- (010)-oriented NaS4ScY2 surface in No. 12, 5.8 Å film: r²SCAN density of states N(E) averaged over approximately E_F ± 0.2 eV 0.442 states/eV per atom
- GaIn2Te4 in No. 156, nanosheet, 1 layer: PBE+D3(BJ) density of states N(E) averaged over approximately E_F ± 0.2 eV 0.512 states/eV per atom
- CSi7 in No. 156: PBEsol density of states N(E) averaged over approximately E_F ± 0.2 eV 0.106 states/eV per atom
- (111)-oriented L12 Au3Cu surface, 9.2 Å film: PBE (remark: doubtful) density of states N(E) averaged over approximately E_F ± 0.2 eV 0.275 states/eV per atom
- ZrN in P63/mmc, (10-10) surface, 8.2 Å film: PBE+rVV10L density of states N(E) averaged over approximately E_F ± 0.2 eV 0.396 states/eV per atom
- (10-10)-oriented AlMg surface in No. 166, 8.8 Å film: PBE density of states N(E) averaged over approximately E_F ± 0.2 eV 0.441 states/eV per atom
- elemental silver (Ag) in No. 166, (0001) surface plane, 4.9 Å film: PBEsol (remark: doubtful) density of states N(E) averaged over approximately E_F ± 0.2 eV 0.307 states/eV per atom
- (010)-oriented FeB-type hafnium monosilicide surface, 7.6 Å film: PBE density of states N(E) averaged over approximately E_F ± 0.2 eV 0.482 states/eV per atom
- S3Se3Sn2Ta in No. 8, nanosheet, 2 layers: LDA density of states N(E) averaged over approximately E_F ± 0.2 eV 0.215 states/eV per atom
- (001)-oriented AgCaZn surface in No. 12, 15.9 Å film: PBEsol density of states N(E) averaged over approximately E_F ± 0.2 eV 0.518 states/eV per atom
- (11-20)-oriented NiAs-type lanthanum monoiodide surface, 6.0 Å film: PBEsol density of states N(E) averaged over approximately E_F ± 0.2 eV 1.132 states/eV per atom
- 1T-chromium ditelluride in No. 164: vdW-DF density of states N(E) averaged over approximately E_F ± 0.2 eV 0.485 states/eV per atom, mean Fermi velocity ⟨v_F⟩ 5.441 10⁵ m/s, spin polarisation near the Fermi level 43.41 %, largest local spin magnetic moment μ_spin 2.731 μ_B
- AuAg3, (0001) film, about 7 Å thick, with Cu for the outermost Ag: PBE (remark: doubtful) density of states N(E) averaged over approximately E_F ± 0.2 eV 0.436 states/eV per atom
- copper(II) oxide (CuO) in No. 131, (101) surface plane, 10.3 Å film: r²SCAN density of states N(E) averaged over approximately E_F ± 0.2 eV 0.589 states/eV per atom
- In2NP in No. 160: PBE density of states N(E) averaged over approximately E_F ± 0.2 eV 0.121 states/eV per atom
- (110)-oriented D03 Fe3Ga surface, 6.0 Å film: PBEsol density of states N(E) averaged over approximately E_F ± 0.2 eV 0.929 states/eV per atom, spin polarisation near the Fermi level -46.23 %, largest local spin magnetic moment μ_spin 2.419 μ_B
- (010)-oriented CoFe2Mn surface in No. 44, 8.1 Å film: r²SCAN density of states N(E) averaged over approximately E_F ± 0.2 eV 0.802 states/eV per atom, spin polarisation near the Fermi level -56.26 %, largest local spin magnetic moment μ_spin 3.633 μ_B
- (010)-oriented IrO4W surface in No. 65, 6.8 Å film: WC density of states N(E) averaged over approximately E_F ± 0.2 eV 0.891 states/eV per atom
- copper (Cu), (001) thin film, about 7 Å thick, with Sn for the outermost Cu: WC density of states N(E) averaged over approximately E_F ± 0.2 eV 0.287 states/eV per atom
- WMoN in I41md: LDA density of states N(E) averaged over approximately E_F ± 0.2 eV 0.633 states/eV per atom
- AgAu2HfZr5 in No. 42: LDA density of states N(E) averaged over approximately E_F ± 0.2 eV 0.608 states/eV per atom
- AgCu2AuSn2 in I4mm, (100) surface, 8.4 Å film: PBE+D3 (remark: doubtful) density of states N(E) averaged over approximately E_F ± 0.2 eV 0.405 states/eV per atom
- Ru2Cu3Al5 in C2/m, (110) surface, 4.0 Å film: r²SCAN density of states N(E) averaged over approximately E_F ± 0.2 eV 0.524 states/eV per atom
- FePSe3 in No. 148, nanosheet, 3 layers: PBE+D3(BJ) (remark: doubtful) density of states N(E) averaged over approximately E_F ± 0.2 eV 0.471 states/eV per atom
- RhRu in No. 166: PBEsol density of states N(E) averaged over approximately E_F ± 0.2 eV 0.978 states/eV per atom, mean Fermi velocity ⟨v_F⟩ 6.278 10⁵ m/s
- (010)-oriented Al2Ti surface in No. 65, 18.2 Å film: LDA (VWN) density of states N(E) averaged over approximately E_F ± 0.2 eV 0.474 states/eV per atom
- (10-10)-oriented Al2Cu surface in No. 164, 9.8 Å film: PBE density of states N(E) averaged over approximately E_F ± 0.2 eV 0.354 states/eV per atom
- Cu2AsBr in P3m1, (11-20) surface, 8.9 Å film: PBEsol density of states N(E) averaged over approximately E_F ± 0.2 eV 0.517 states/eV per atom
- (010)-oriented CNZr2 surface in No. 12, 4.9 Å film: PBE density of states N(E) averaged over approximately E_F ± 0.2 eV 0.417 states/eV per atom
- AgCuNiSn, (110) thin film, about 9 Å thick, with Au for the outermost Sn: PBE density of states N(E) averaged over approximately E_F ± 0.2 eV 0.482 states/eV per atom
- (010)-oriented CNTi3W surface in No. 44, 6.4 Å film: r2SCAN+SOC density of states N(E) averaged over approximately E_F ± 0.2 eV 0.518 states/eV per atom
- TiSi, (100) film, about 10 Å thick: PBE density of states N(E) averaged over approximately E_F ± 0.2 eV 0.608 states/eV per atom